First-principles data

Formula & Space group & Theory & Formation enthalpy [eV per atom] \\
\hline
LaCuGa6 & P4/mmm & PET-OMAD-S (machine-learned potential) & -0.33 \\
AlIrMgTi & F$\bar{4}$3m, #216 & PBEsol & -0.64 \\